First-principles data

crystal  space group  theory  electron effective mass [m0]
TaMnCa2O6  P21/c  r2SCAN+U  0.69
LiZnAsO4  R3  DFT-r2SCAN  0.46